Computed values

Sm<sub>2</sub>CrMoO<sub>8</sub> (I-4m2) was studied in PBEsol+SOC (remark: doubtful: the cell and its end members may not have kept one structure), where its energy of mixing from SmCrO4 and SmMoO4 in the I41/amd structure equals -8.852 meV/atom.